Crystal & Space group & Method & Mean atomic volume [Å^3/atom] \\
\hline
Be$_4$Mg$_3$Te$_7$ & P3m1 & r²SCAN & 24.9 \\
CuTa2O6 & P21/c & HSE & 11.4 \\
Ti4Mn2CoSn & R-3m & r²SCAN & 15.5 \\
Ce$_3$Si$_3$N & Cmcm & r²SCAN & 21.9 \\